DFT results

C-doped Σ7(111) twist grain boundary in fcc Cu, areal solute density 1/1.16 nm⁻²; DFT-r2SCAN (remark: not checked against measurements); free-surface segregation energy from an interstitial site in bulk Cu (negative if bound) (solute at its most stable site on either fracture surface): -0.32 eV